Simulation summary

At the LAK ΔSCF on r2SCAN geometries level, an O atom (neighbours Ga at 1.92 Å (which has 5 O), In at 2.13 Å (6 O), In at 2.20 Å (5 O); 3.28 Å from the defect) at an O vacancy holding one H (charge -1; as H on metal; the missing O was bonded to 2 In and 2 Ga; nearest metals In at 1.8 Å, Ga at 2.0 Å, In at 2.1 Å, Ga at 2.5 Å and Ga at 3.7 Å) in non-crystalline In-Ga oxide of metal composition In:Ga = 1:2 (remark: not checked against measurements; a learned potential made the glass; metals trap two of the electrons, and in HSE06 such forms are almost never as stable as charge +1; without the cell's charged background, about 0.2 eV higher per unit of positive charge) shows a core-electron binding energy shift ΔCEBE of O 1s from the O mean in the defect-free film of -1.06 eV.
According to HISS, a vanadium substitutional on Ti in anatase titania (net spin 1 μB at charge +2 and 0 μB at charge +1) (remark: the same atoms are lower as another defect; the host itself traps this carrier about as well; this method missed its lab check) has a (2+/+) double donor level above the valence band of 1.25 eV and a (2+/+) double donor level below the conduction band of 3.21 eV.
At the DFT-PBEsol level, the band of the symmetric Ru-N stretch of N bonded to two C and two Ru (mixed with the motion of the slab's own bonds; one mode per cell) at the reacting site before the step SiMe3* → SiMe2* + Me* (earlier: SiMe3(NMe2) dissociates at its bond to NMe2) on bare Ru(0001) surface (1.0 nm² cell) (remark: not checked against measurements) shows an absolute IR intensity A per cell (E-field perpendicular to the surface) of 0.7 km/mol.
According to a mean-field microkinetic model on RPBE//rev-vdW-DF2 (worse than guessing on published processes), thermal ALD of NiAl on Al-terminated NiAl(100) from Ni(EtCp)2, then Al(N(CH3)2)3, then H2 (doses: 10 Pa for 2 s then 100 Pa for 10 s then 100 Pa for 10 s, with 5 s purges) (remark: this model missed its lab check; the model has no sink for the precursor's carbon, so any that stays limits growth; the cycles deposit an excess of the co-reactant's metal, with solid C favoured) has a net Al GPC at 300 °C of 3.9 atoms/nm², a net Ni GPC at 300 °C of 0.00 atoms/nm², a net Al GPC at 400 °C of 58 atoms/nm² and a net Ni GPC at 400 °C of 0.00 atoms/nm².
According to rev-vdW-DF2, an ordered monolayer of the phosphonic acid C10H6F17O3P (R-PO(OH)2 → RPO3H* + H*, R = 1H,1H,2H,2H-perfluorodecyl, H* on a surface anion) on unpassivated (010) face of β-Ga2O3 (2.91 molecules per nm², 2 per cell) (remark: this kind of calculation missed its lab check; protons moved, so the layer isn't quite the equation's product; includes a rearrangement of the surface) has a d_SAM (top uncoated-surface atom to top adsorbate atom, excl. H) of 12.8 angstrom.
According to DFT-r2SCAN, a Cl substitutional on O complexed with the Zr vacancy (Cl_O–V_Zr) in monoclinic zirconium dioxide (space group P21/c) (charge -1, on the O site with 3 Zr at 2.05 to 2.16 Å) has an average Bader charge of 2 O atoms 3.2 Å from the defect center (lower-valued of 2 types at that distance) of -1.38 e, a mean Bader charge on the 2 O atoms in the higher-valued of 2 groups at 3.2 Å from the defect centre of -1.30 e, a Bader partial charge q on one oxygen atom lying 3.3 Å from the defect center of -1.31 e, a Bader partial charge q on one oxygen atom lying 3.4 Å from the defect center of -1.30 e, a Bader partial charge q on one oxygen atom lying 3.5 Å from the defect center of -1.30 e and a Bader partial charge q on one zirconium atom lying 4.0 Å from the defect center of 2.64 e.
According to r2SCAN on r2SCAN+rVV10 geometries, the reaction Si-O + HBr → Si-Br + H-O of one molecule with one Si-O bond in x = 1.75 composition of a-SiOₓ modeled by Si40O70 (at one 1.63 Å bond picked as typical, with the attacked Si bonded to 4 O, and the leaving O to 2 Si at an angle of 137° to the bond) (remark: not checked against measurements; the glass is a bond-switching model) has a pre-reactive complex energy relative to the separated reactants (free molecule and empty glass) of 0.18 eV.
At the DFT-HSE06 level, an O atom (bonded to 2 Al at 1.71 to 1.76 Å with an angle of 128°; 3.6 Å from the defect's centre; 3.6 Å into the amorphous Al2O3 from the other interface) at an O vacancy (charge -2; 4.4 Å into the amorphous Al2O3 from the interface) in a stack of amorphous SiO2 with an amorphous Al2O3 overlayer (remark: one small model of the interface; includes a wider rearrangement of the stack) shows a ground-state intrinsic atomic orbital (IAO) charge on the oxygen atom of -0.95 e.
According to HSE06-D3(BJ)//r2SCAN+rVV10, the reaction H2O → OH* + H* (dissociative adsorption) on bare m-HfO2(-111) (1.31 nm² cell) (remark: not checked against measurements) has a binding energy of the reactant to the surface (negative if bound) of -1.37 eV, an energy change on forming the product from the separated reactants of -1.35 eV and a reaction energy referenced to the separated reactants, for the most favorable site found of -1.54 eV.
At the rev-vdW-DF2 level, CH3OH* decomposition to CH3O* and H* on the (111) face of iridium carrying 1.9 acetylacetonate groups per square nanometer (1.61 nm² cell, acac: acetylacetonate) (remark: this method missed its lab check on clean surfaces' barriers; the barrier may be too high, as the path starts above the reactants' lowest state; any barrier to entering the layer is left out) shows an apparent activation barrier, referenced to the gas-phase reactant of -0.05 eV.
At the G0W0@ωB97X-D3(BJ)//ωB97X-D3(BJ) level, gaseous Mo(CO)5 (name: pentacarbonylmolybdenum) (remark: not checked against measurements) shows an IE of occupied level 7, numbered from the top with degenerate levels merged of 18.2 eV, an IE of occupied level 8, numbered from the top with degenerate levels merged of 18.9 eV, an IE of occupied level 9, numbered from the top with degenerate levels merged of 19.2 eV, an IE of occupied level 10, numbered from the top with degenerate levels merged of 33.9 eV and an IE of occupied level 11, numbered from the top with degenerate levels merged of 34.8 eV.
At the G0W0@ωB97X-D3(BJ)//ωB97X-D3(BJ) level, gaseous Htriaz (name: 1,3-diisopropyltriazene) shows an IE of occupied level 7, numbered from the top with degenerate levels merged of 14.0 eV, an IE of occupied level 8, numbered from the top with degenerate levels merged of 14.2 eV, an IE of occupied level 9, numbered from the top with degenerate levels merged of 14.6 eV, an IE of occupied level 10, numbered from the top with degenerate levels merged of 15.2 eV, an IE of occupied level 11, numbered from the top with degenerate levels merged of 15.5 eV and an IE of occupied level 12, numbered from the top with degenerate levels merged of 16.5 eV.
At the RPBE ΔSCF on r2SCAN+rVV10 geometries level, an O atom (in OH; bonded to H, and to Pt of the surface; accepting an H bond from O) of reacted H2O2 (split into 2 × OH (on Pt)) on pristine Pt(111) (coverage 0.94 per nm²) (remark: not checked against measurements; other products may be lower) shows a vacuum-referenced O 1s binding-energy shift ΔEb (adsorbate-free work function φ added) from O attached to H and O in gaseous H2O2 of -5.35 eV.
At the DFT-PBEsol level, C diffusion along the coincidence interface of Ru(0001) with Si-terminated 3C-SiC(111) (matched at 4:3 surface cells, rotated by 30°, SiC strained by 1.4% and 1.4%) (remark: the same calculation in r2SCAN missed its lab check; an idealized interface) shows a relative stability of substitutional C (energy above the lowest-energy C state there) of 1.44 eV and an interstitial C energy relative to the most stable C site there of 0.00 eV.
According to DFT-HSE06, N on O's site next to Sr on Hf's site in HfZrO4 (space group Pc) (an ordered alloy, in its lowest form at each charge) (remark: not checked against measurements) has a formation energy change ΔE_form at the VBM for defect charge +1 and a -1.5% hydrostatic change in cell volume of 297 meV, a formation energy change ΔE_form at the VBM for defect charge +1 and a +1.5% hydrostatic change in cell volume of -298 meV, a change in defect formation energy at -2% biaxial strain in the (001) plane for charge state +1, with the Fermi level at the VBM of 329 meV, a change in defect formation energy at +2% biaxial strain in the (001) plane for charge state +1, with the Fermi level at the VBM of -370 meV, a ΔEf (q = +1, EF = E_VBM) at -1% strain under uniaxial stress along [100] of 97 meV and a ΔEf (q = +1, EF = E_VBM) at +1% strain under uniaxial stress along [100] of -98 meV.
At the rev-vdW-DF2 level, the band of the bend of GaH bonded to three N (mixed with the antisymmetric Ga-N stretch of NH bonded to three Ga; skeletal bend at NH bonded to three Ga; one mode per cell) at the reacting site before the step H* + H* → H2(g) (at two bonded surface atoms (Ga-H and N-H)) on otherwise clean GaN(10-10) (1.3 nm² cell) (remark: not checked against measurements) shows an absolute IR intensity A per cell (E-field perpendicular to the surface) of 5.5 km/mol.
At the optB86b-vdW level, a two-layer SnSSe on ZrS2 heterostructure in the AbC BaC stacking, with Se-Sn-S sequence from the bottom in the top layer (sites lettered from the bottom, anions in capitals, strained to a common lattice) (remark: not checked against measurements) shows a valence-band maximum (VBM) vs. vacuum above the slab of -6.307 eV and a conduction band minimum relative to the top vacuum level of -5.751 eV.
At the DFT-HSE06 level, a Cu substitutional on La (Cu_La) in hexagonal lanthana (net spin 1 μB at charge -1 and 0 μB at charge -2) (remark: it has rearranged away from the named sites; one vibration describes it poorly; such barriers missed their lab check, and real ones can be far lower) shows a ΔEb for electron capture, q = -1 (classical, from potential energy curves along the configuration coordinate) of 0.10 eV and a Marcus barrier height for electron trapping at the defect with charge -1 of 0.11 eV.
According to a mean-field microkinetic model on r2SCAN+rVV10//rev-vdW-DF2 (worse than guessing on published processes), thermal ALD of CuAl on Al/Cu-terminated η2-CuAl(001) (axes b < c < a) from Cu(hfac)(cod), then Al(CH3)3 (doses: 10 Pa for 2 s then 100 Pa for 10 s, with 5 s purges, cod: 1,5-cyclooctadiene, hfac: hexafluoroacetylacetonate) (remark: this model missed its lab check; the precursor already loosens a ligand as it lands; the model has no sink for the precursor's carbon, so any that stays limits growth; saturation is unsure, as dense layers rebuild the surface; no growth of CuAl, with solid Al2O3 favoured; that may be false, as this functional puts deposition too far uphill; the co-reactant alone keeps depositing its own metal) has a net Al GPC at 300 °C of 0.77 atoms/nm² and a net Cu GPC at 300 °C of 0.00 atoms/nm².
At the r2SCAN+rVV10 level, the reaction Si-O + CH3OH → Si-OCH3 + H-O of one molecule with one Si-O bond in organosilicate glass (SiCOH) with CH3/Si = 1 (Si22C22O33H66 model) (at one 1.62 Å bond picked as typical, with the attacked Si bonded to 3 O and 1 C, and the leaving O to 2 Si at an angle of 132° to the bond) (remark: barely checked against measurements; the glass is a bond-switching model; probably about 0.2 eV too low, to judge by coupled cluster on molecules) shows an E(TS) − E(free molecule) − E(empty glass) of 1.47 eV and a reaction barrier measured from the molecule's most stable state beside the bond of 2.03 eV.
At the ωB97X-D3(BJ) level, the bimolecular gas-phase insertion step SiCl2 + RhH(CO)4 → Rh(SiHCl2)(CO)4 shows a Δ‡S at 298 K and 1 bar (singlet PES, referenced to separated reactants) of -168.3 J/(mol K) and a change in zero-point energy on going from the free reactants to the singlet transition state of -1.2 kJ mol⁻¹.
According to HISS, a Sn substitutional on Y (Sn_Y) in cubic yttria (space group Ia-3) (on the Y site with 6 O neighbours at a mean 2.28 Å, net spin 0 μB at charge +1 and 1 μB at charge 0) (remark: one charge is never the lowest (negative U); this method missed its lab check) has a (+/0) donor level above the valence band of 5.33 eV and a (+/0) donor level below the conduction band of 1.10 eV.
At the HISS level, Ti on C's site in C (space group Fd-3m) (net spin 0 μB at charge 0 and 1 μB at charge -1) (remark: such values missed their lab check) shows a PL band width W(0 K) for electron capture by the 0 state of 0.23 eV.
According to ωB97M-V/SMD//B3LYP-D4, NH3-assisted hydrolysis of the Si–O bond in Si(CH3)2(OH)-OSi(OH)3 (a low-k organosilicate cluster model) in aqueous solution (3 further explicit waters, etchant at 1 mol/L, associative path) (remark: this method missed its lab check) has an electronic energy of the reactant complex relative to the isolated reactants of -68.0 kJ mol⁻¹, a TS1 electronic energy relative to infinitely separated reactants (Si-O bond forming, H transferring) of -5.2 kJ mol⁻¹, an electronic energy ΔE of the addition intermediate referenced to the free reactants of -14.2 kJ mol⁻¹, a TS2 electronic energy (Si-O bond breaks, vs. free reactants) of -0.8 kJ mol⁻¹ and an E_elec(PC) rel. to isolated reactants of -48.8 kJ mol⁻¹.
According to r2SCAN+rVV10, a short-circuited Au(111)/wurtzite Ga0.67Sc0.33N(0001)/Au(111) capacitor (8 cation planes thick, ordered alloy with zigzag chains of the rarer cation, fcc Au strained to fit the film, abrupt single-domain model, planes counted from the interface that the polarization points away from) (remark: not checked against measurements) has an out-of-plane polar cation–anion displacement in cation layer 7 of 0.55 angstrom and an out-of-plane polar cation–anion displacement in cation layer 8 of 0.62 angstrom.
According to DFT-r2SCAN, a Ga atom (with a share of the trapped electrons; neighbours O at 1.88, 2.01, 2.02 and 2.04 Å; nearest metal Ga at 2.64 Å; 1.94 Å from the defect) at an O vacancy with one H 2.1 Å away (charge -1; as H on metal; the missing O was bonded to 2 Ga and 1 Zn; the metals nearest to the vacant site are Ga at 1.6 Å, Zn at 1.9 Å, Ga at 1.9 Å, Ga at 2.7 Å and Zn at 3.4 Å) in amorphous indium gallium zinc oxide with an atomic ratio of In:Ga:Zn = 2:1:1 (remark: such values missed their lab check; a learned potential made the glass; it may ionize in a larger cell; metals trap two of the electrons, and in HSE06 such forms are almost never as stable as charge +1) has a NQCC C_Q for Ga-71 of 20.1 MHz and a ηQ of 0.80.
According to harmonic transition-state theory on optB88-vdW//rev-vdW-DF2, the reaction Sc(MeCp)3* → Sc(MeCp)2* + (MeCp)* on Al/Sc-terminated Al3Sc(111) precovered with 2.0 (MeCp) per nm² (2.03 nm² cell) (remark: the same calculation in rev-vdW-DF2 missed its lab check on clean surfaces' barriers; the surface itself rearranges; the barrier may be too high, as the path starts above the reactants' lowest state; the layer rearranges into a higher form than its reference, and a lower one may exist; no saddle, and the path may rise further; may be too fast, as any rise to the separated fragments isn't counted) has a base-10 logarithm of the forward reaction rate constant in s⁻¹ at 200 °C of 7.2, a base-10 logarithm of the forward reaction rate constant in s⁻¹ at 300 °C of 8.0 and a base-10 logarithm of the forward reaction rate constant in s⁻¹ at 400 °C of 8.6.
According to harmonic transition-state theory on optB88-vdW//rev-vdW-DF2, the loss of one H atom from adsorbed CH2CHCHCH2 to the Hf/N-terminated HfN(100) surface, leaving CH2CHCHCH* and H* (remark: the same calculation in rev-vdW-DF2 missed its lab check on barriers) has a base-10 logarithm of the forward reaction rate constant in s⁻¹ at 200 °C of -3.6, a base-10 logarithm of the forward reaction rate constant in s⁻¹ at 300 °C of -0.7, a base-10 logarithm of the forward reaction rate constant in s⁻¹ at 400 °C of 1.4, a base-10 logarithm of the per-site reverse rate constant in s⁻¹ at 300 °C and unit coverages of 4.3 and a log₁₀ of the surface reaction probability per collision from the gas phase at 300 °C of 0.0.
According to r2SCAN ΔSCF on HSE06 geometries, an N atom (bonded to 1 H at 1.01 Å and 3 Ga at 1.95 to 1.97 Å; bonded to the added H; 6.2 Å into the GaN from the interface at the N face (000-1) of GaN) at interstitial H (charge +1; 5.2 Å into the GaN from the interface at the N face (000-1) of GaN) in a stack of Si3N4/GaN (polar faces) (remark: atoms' shifts narrowly missed their lab check; one small model of the interface) has a ΔEB(N 1s) with respect to the mean EB inside the GaN without the defect of 1.35 eV.
According to B3LYP-D4/C-PCM, the aqueous cleavage of the Si-O bond of SiH2(SiH3)-OH (a cluster model of silicon) by acid hydrolysis with H3O⁺ (3 further explicit waters, etchant at 1 mol/L, associative path) (remark: this method missed its lab check; probably too high, as the hydronium must stay beside the bond) has a Gibbs free energy increase at 25 °C between the two points that define the ωB97M-V barrier of 49.7 kJ mol⁻¹.
According to HSE06//r2SCAN+rVV10, bare buckled-dimer Si(100), p(2×2) cell, following nitrogen adsorption to 3.4 × 10¹⁴ cm⁻² (1.18 nm² cell) (remark: a rebuilt layer, which a real surface needn't reach; r2SCAN+rVV10 missed its lab check on level shifts) has a valence band maximum of the slab's upper half relative to vacuum of -5.22 eV and a conduction band edge of the slab's upper half on the absolute (vacuum) scale of -4.20 eV.
According to DFT-PBEsol, the band of the wag of NH2 bonded to N (mixed with the antisymmetric Mo-Cl stretch of Cl bonded to Mo; skeletal bend at Mo bonded to three Cl, N and O; one mode per cell) at the reacting site after the step O-MoCl4* + N2H4 → O-MoCl3(NHNH2)* + HCl (earlier: MoCl5 binds at O-H and loses Cl as HCl) on α-cristobalite SiO2(101) with 4.9 single silanols per nm² (1.6 nm² cell) (remark: not checked against measurements; the product may have lower forms) has an absolute IR intensity A per cell (E-field perpendicular to the surface) of 11 km/mol.